Computed values

RbGd2F7 in Cmcm by DFT (PBE) → E_f -3.8 eV per atom